Calculated properties

Compound & Symmetry & System & Functional & Remark & Result \\
\hline
(111) CaF2 & - & reaction Ca(OCH3)* + F* + Si(CH3)3(OCH3)(g) → Ca(OCH3)2* + SiF(CH3)3(g) at a top Ca atom (originally bonded to 7 F), in-plane supercell area: 1.52 nm2 & r2SCAN+rVV10 & not checked against measurements & ΔE_rxn for the ligand-uptake step 0.26 eV \\
amorphous oxide of In and Ga in the atomic ratio 1:1 & - & O atom (bonded to 3 In; 3.13 Å from the defect) at interstitial H (charge +1; as a hydroxyl; nearest metals Ga at 2.3 Å, Ga at 2.4 Å, Ga at 2.7 Å, Ga at 2.8 Å and In at 2.9 Å) & r2SCAN meta-GGA & such values missed their lab check; a learned potential made the glass & ¹⁷O C_Q 6.03 MHz; electric-field-gradient (EFG) asymmetry η 0.46 \\
bare Co(0001) & - & surface Co atom (bonded to 9 Co, and to Cl of the adsorbate; 0.2 Å above the adsorbate-free surface's top heavy atom; one of 3 alike) beside intact adsorbed AlCl3, coverage 1.19 per nm² & PBEsol ΔSCF on r2SCAN+rVV10 geometries & its lab check passed, but had no case like this; at best metastable, as a reacted form is lower; about the mean of a spin-split line & XPS chemical shift of Co 2p3/2 from the substrate component -0.21 eV \\
reaction Ti(CH3)2(Cp)* → Ti(CH3)2* + (Cp)* on Si/Ti-terminated C54-TiSi2(131) (axes a < b < c) & - & - & rev-vdW-DF2 & this method missed its lab check; a much lower path may exist; DFT didn't follow the whole path & energy barrier for the surface reaction from the adsorbed initial state 1.39 eV \\
4H-carborundum & P63mc, #186 & vacancy–hydrogen defect pair (V_Si–H_i), minimum-energy configuration at every charge state & HSE06 hybrid DFT & not checked against measurements & lowest principal value of the force dipole tensor at defect charge q = -2, Fermi level at the top of the valence band (positive when it dilates the crystal) 0.8 eV; intermediate principal double-force moment of the defect (elastic dipole, positive = expansive), charge -2, Fermi level at the top of the valence band 3.9 eV; elastic dipole tensor, max. principal value (q = -2, EF at VBM, > 0 for expansion) 12.6 eV \\
Si3H8 adsorbed on Si-terminated tetragonal MoSi2(112) precovered with 3.6 (Cp) per nm² & - & periodic surface cell of 1.65 square nanometres & rev-vdW-DF2 & the search may have missed a lower arrangement of the layer & net adsorbate charge (Bader partitioning of the electron density) 0.00 e; work function change upon adsorption, ΔΦ 0.03 eV; highest adsorbate normal-mode frequency (harmonic approximation) 2176 cm-1 \\
wurtzite CdSe (P63mc) with Ga on 2.78% of the Cd sites (4.9×10²⁰ cm⁻³) & - & periodic array of neutral dopants, at the undoped r2SCAN+rVV10 lattice, no spin-orbit coupling & r2SCAN meta-GGA & not checked against measurements & host-core-aligned shift of the valence band maximum (VBM) with doping -0.035 eV; VBM spectral weight 95 %; VBM weight on Ga 0.1 %; host-core-aligned shift of the conduction band minimum (CBM) with doping -0.118 eV; remaining spectral weight at the bottom of the conduction band 95 %; gallium character of the conduction band edge 4.5 % \\
one adsorbed C atom on the bare (110) surface of RuO2 & - & - & RPBE & not checked against measurements; a lower site may have been missed; the adatom is metastable, as it's lower once it enters or rearranges the surface; the slab's magnetism may be an artefact & adatom adsorption energy, E_ads = E(slab+atom) − E(slab) − E(atom) -5.552 eV \\
ligand redistribution MoBr4(g) + SiH2I2(g) → MoBr3I(g) + SiH2BrI(g) & - & - & transition-state theory with Eckart tunneling on PW6B95-D3(BJ)//ωB97X-D3(BJ) & not checked against measurements & log10(k∞/cm³ molecule⁻¹ s⁻¹) at 100 °C -23.2; log10(k∞/cm³ molecule⁻¹ s⁻¹) at 200 °C -21.5; log10(k∞/cm³ molecule⁻¹ s⁻¹) at 300 °C -20.3; log10(k∞/cm³ molecule⁻¹ s⁻¹) at 400 °C -19.5 \\
hafnium(IV) carbide & Fm-3m, #225 & vacancy-mediated migration of gold, substitutional on the Hf site, paired with V_Hf & r2SCAN meta-GGA & this method missed its lab check; an upper bound; a lower path may be missing & Q at fixed vacancy concentration 1.77 eV \\
amorphous In-Ga-Zn oxide (In:Ga:Zn = 5:1:6) & - & O atom (bonded to 2 In and 2 Zn; 3.42 Å from the defect) at an O vacancy with one H 3.3 Å away (charge -1; as H on metal; the missing O was bonded to 2 In and 2 Zn; the metals nearest to the vacant site are In at 1.6 Å, Zn at 1.8 Å, Zn at 2.0 Å, Zn at 2.3 Å and Zn at 3.6 Å) & r2SCAN meta-GGA & such values missed their lab check; a learned potential made the glass; it may ionize in a larger cell; metals trap two of the electrons, and in HSE06 such forms are almost never as stable as charge +1 & ¹⁷O C_Q 1.14 MHz; electric-field-gradient (EFG) asymmetry η 0.78 \\
reduction half-reaction of [Cu(C2H4NO2)(H2O)3]⁺ in aqueous solution, [Cu(C2H4NO2)(H2O)3]⁺ + e⁻ → [Cu(C2H4NO2)(H2O)] + 2 H2O & - & ligand, in any protonation state: acetohydroxamate & PBE0-D3(BJ)/SMD//B3LYP-D4 with no outer waters and a literature proton hydration energy & the same calculation in ωB97M-V/SMD missed its lab check; the method's mean absolute error on like measurements is 0.38 V & standard reduction potential on the SHE scale -0.01 V \\
monoclinic hafnium(IV) oxide & P21/c, #14 & tin–oxygen defect pair (Sn_Hf–O_i), charge +1, spin 1/2, about C1 symmetry, nucleus: Sn with 7 O at 2.03 to 2.40 Å, part of the defect, 2.84 Å from the atom with the most spin & HSE06 hybrid DFT & the isotropic part lacks core polarization & isotropic component of the tin-119 hyperfine tensor -6.55 MHz; A_dip(¹¹⁹Sn) (A∥ = A_iso + 2A_dip) -5.95 MHz \\
dissociation of adsorbed CH3CH(CH3)OH into adsorbed CH3CH(CH3)O and H on PF3-precovered Ru(0001) (2.9 PF3 per nm²) & - & periodic surface cell of 1.02 square nanometres & harmonic transition-state theory on r2SCAN+rVV10//rev-vdW-DF2 & the same calculation in rev-vdW-DF2 missed its lab check on clean surfaces' barriers; any barrier to entering the layer is left out; may be too fast, as any rise to the separated fragments isn't counted & common logarithm of the reaction probability per surface collision from the gas phase at 300 °C, layer blocking not included 0.0 \\
diamond cubic elemental silicon & Fd-3m, #227 & gold–gallium defect pair (Au_Si–Ga_Si), spin-polarized, total moment 2 μB at charge state 0 and 1 μB at charge state -1 & r2SCAN meta-GGA & the spin is unsure; such values missed their lab check & PL band width W(0 K) for electron capture by the 0 state 0.06 eV; spectral width of the emission at T = 0 K (h⁺ capture, initial q = -1) 0.10 eV \\
Si on Al's site near the interface of amorphous Al2O3 on amorphous SiO2 & - & 0.1 Å into the amorphous Al2O3 from interface 2, at a site bonded to 4 O & HISS & one site in one model; a metastable level in HSE06; includes a wider rearrangement of the stack; not converged with the cell's size; the same calculation in HSE06 missed its lab check & (0/-1) charge transition level above the VBM of amorphous Al2O3 4.14 eV \\
an O vacancy with added 2 H near the interface of SiO2 on the polar faces of Al0.25Ga0.75N & - & 1.0 Å into the amorphous SiO2 from interface 1, the metal face, (0001), of Al0.25Ga0.75N against SiO2 & HSE06 hybrid DFT & one site in one model; the passivant doesn't stay bonded at the defect & net spin moment, q = +4 0.00 Bohr magnetons \\
gas-phase reaction Mo(N(CH3)2)4 + Si(NH2)4 → Mo(N(CH3)2)3(NH2) + Si(NH2)3(N(CH3)2) & - & second reactant: a molecular model of an amino group; surface modeled: silicon nitride & PBE0-D3(BJ)//ωB97X-D3(BJ) & not checked against measurements & H(products) − H(reactants) at 298 K 23.8 kJ/mol \\
non-crystalline In2O3 & - & In atom (bonded to 6 O at 2.14 to 2.19 Å), no defects, quench #7 & r2SCAN with semicore states & such values missed their lab check, which had only other elements; a learned potential made the glass & ¹¹⁵In quadrupole coupling C_Q (eQV_zz/h) 84 MHz \\
β-phase Si3N4 (0001) surface functionalized with NH2 at 6.0 groups/nm² and NH at 6.0 groups/nm² & - & etch step (*N)2(*NH)Sn(NH2) + HCl(g) → (*N)2(*NH)SnCl + NH3(g) (HCl replacing NH2; Sn in place of the reacting Si atom), lateral cell size: 1.50 nm² & HSE06-D3(BJ)//r2SCAN+rVV10 with a CCSD(T) cluster correction & not checked against measurements & ΣE(isolated products) − ΣE(isolated reactants) -0.95 eV; reaction energy ΔEr (free reactants to adsorbed products, desorption excluded) -1.00 eV; desorption energy E_des of the volatile product 0.04 eV \\
OSG network (SiCOH) of composition Si30C10O55H30 with a third as many CH3 groups as silicon atoms & - & reaction Si-CH3 + HBr → Si-Br + CH4 of one molecule with one Si-CH3 bond, attack on Si bonded to 3 O and 1 C, cleaving one 1.84 Å bond to C that carries 3 H and 1 Si, at 111°, 111° and 111° to that bond, site chosen for low product energy & rev-vdW-DF2 on r2SCAN+rVV10 geometries & not checked against measurements; the glass is a bond-switching model & pre-reactive complex energy relative to the separated reactants (free molecule and empty glass) -0.47 eV \\
gas-phase oxidative addition Ru(CH3)Cp(CO) + CH3OH → RuH(CH3O)(CH3)Cp(CO) & - & - & ωB97M-V//ωB97X-D3(BJ) & - & transmission coefficient κ (Eckart tunneling, highest TS, 100 °C) 1.9; transmission coefficient κ (Eckart tunneling, highest TS, 200 °C) 1.5; transmission coefficient κ (Eckart tunneling, highest TS, 300 °C) 1.3; transmission coefficient κ (Eckart tunneling, highest TS, 400 °C) 1.2 \\
(100) HfF4 & - & ligand transfer F* + BF2Cl → Cl* + BF3, which hands Cl to a top Hf atom (originally bonded to 6 F), in-plane supercell area: 1.52 nm2 & ωB97M-V//r2SCAN+rVV10 & r2SCAN+rVV10 missed its lab check on barriers; a more strongly bound state lies off this path & overall barrier including desorption (largest rise from any state to a later one) 0.42 eV \\
interstitial H in amorphous In-Sn-Zn oxide (In:Sn:Zn = 1:1:1) & - & 150-atom sample no. 1 & HISS + transition-state theory with r2SCAN prefactors & a learned potential made the glass; the activation energy is too high, to judge by measurements on In-Ga-Zn oxides & activation energy of diffusion for the defect in the +1 charge state, 100–400 °C 1.66 eV; log10 of the Arrhenius prefactor of the diffusivity in cm²/s for charge +1 between 100 and 400 °C -1.0 \\
baddeleyite (zirconium(IV) oxide) & - & aluminum–gallium defect pair (Al_Zr–Ga_Zr), charge -1, spin 1/2, about C1 symmetry, nucleus: O with 1 Al at 1.94 Å and 1 Zr at 2.23 Å, with the most spin & HSE06 hybrid DFT & this charge is never the stable one & ¹⁷O A-tensor eigenvalue of smallest magnitude 75.3 MHz; intermediate-magnitude principal value of the ¹⁷O hyperfine tensor 76.1 MHz; principal component of A(¹⁷O) with the largest absolute value -292 MHz; core correction A1c to the ¹⁷O Fermi-contact hyperfine coupling 105 MHz \\
interstitial B in the coincidence interface between Ta-terminated WC-type TaN(0001) and Si-terminated CoSi2(111) & - & 0.86 nm² of interface per solute atom, surface cell ratio 7:12, relative rotation 10.9°, residual TaN strain -2.2% / -2.2% & r2SCAN meta-GGA & not checked against measurements; an idealized interface, with no sites tried inside the TaN; it's nearly two separate defects in one place; on the faces it's nearly two separate defects; the conductor would break within itself first & free-surface segregation energy from its most stable form, which pushes one Co off its site into an interstice, in bulk CoSi2 (negative if bound) (solute on the CoSi2 fracture surface) -0.72 eV \\
Hf(NEtMe)4 adsorbed on fluorinated rutile SnO2(110), with 4.7 terminal F and 4.7 bridging F per nm² & - & coverage 0.58 per nm², reacted: its Hf on 2 F, rearranged, and in the adsorbate 1 N-N bond formed & r2SCAN+rVV10 & not checked against measurements; electrons probably enter the slab's conduction band, so it's sensitive to the cell and method; depends on the slab's thickness; other products may be lower & reactive chemisorption energy, gas-phase reference (negative = exothermic) -3.42 eV \\
amorphous multicomponent oxide with In, Ga and Zn cations in a mole ratio of 3:1:1 & - & In atom (bonded to 5 O at 2.06 to 2.41 Å), no defects, quench #7 & LAK on r2SCAN geometries & such values missed their lab check, which had only other elements; a learned potential made the glass; the sign means little, as η is near 1 & ¹¹⁵In quadrupole coupling C_Q (eQV_zz/h) 233 MHz \\
zinc blende indium monophosphide & - & silicon–vacancy defect pair (Si_In–V_In), charge -1, spin 1/2, about C1 symmetry, nucleus: Si with 4 P at 2.24 to 2.33 Å, part of the defect, 4.98 Å from the atom with the most spin & HSE06 hybrid DFT & the isotropic part lacks core polarization & A_iso(²⁹Si) 0.66 MHz; A_dip(²⁹Si) (A∥ = A_iso + 2A_dip) -0.11 MHz \\
OH-covered a-Ta2O5 with 4.7 OH sites per nm² & - & reaction O-TaCl4* + H2O → O-TaCl3(OH)* + HCl (co-reactant's ligand exchange; following O-H* + TaCl5 → O-TaCl4* + HCl; the grafted Ta is bonded to one O of the surface; one surface proton has also moved), computational cell spanning 1.27 nm^2 & transition-state theory on rev-vdW-DF2//r2SCAN+rVV10 & r2SCAN+rVV10 missed its lab check on barriers; one patch of a glass that a learned potential made; the barrier may be largely the molecule's release from another site; the products lie above the transition state; the reference surface relaxed to a lower form & log10(r/s⁻¹) per free site from the gas at 1 Torr and 200 °C 1.3; log10(r/s⁻¹) per free site from the gas at 1 Torr and 300 °C 1.4; log10(r/s⁻¹) per free site from the gas at 1 Torr and 400 °C 1.5; log_10 k(100 °C) for barrier crossing by the adsorbed reactant (k in s⁻¹) 1.1; log_10 k(200 °C) for barrier crossing by the adsorbed reactant (k in s⁻¹) 3.4; log_10 k(300 °C) for barrier crossing by the adsorbed reactant (k in s⁻¹) 4.9 \\
glassy CaMgSi2O6 & - & reaction Mg-O + NH3 → Mg-NH2 + H-O of one molecule with one Mg-O bond, at one 1.97 Å bond picked for a low product, with the attacked Mg bonded to 4 O, and the leaving O to 1 Si and 2 Mg at angles of 112° and 125° to the bond, with the molecule beside it, before it reacts & r2SCAN+rVV10 & a learned potential made the glass; other bonds change too & distance between the attacked Mg and the leaving O 1.96 Å; distance of the molecule's nitrogen atom from the attacked magnesium atom 3.18 Å; separation of the migrating hydrogen from the molecule-derived nitrogen 1.02 Å; separation between the departing oxygen and the hydrogen being transferred 3.19 Å \\
dangling bond of Si3≡Si• type near the Si(001)/HfSiO4 interface & - & 0.6 Å into the Si from interface 1, the upper (001) face of Si against HfSiO4, total charge +1, reaction: Si-H + H in a bond of the channel → bare Si + H2 & r2SCAN + harmonic transition-state theory & one path at one site in one model; the H2 is bound to the site; only H's modes are counted; no tunnelling; the same calculation in HSE06 missed its lab check & reverse H/D kinetic isotope effect at 125 °C 2.3; reverse H/D kinetic isotope effect at 400 °C 2.0 \\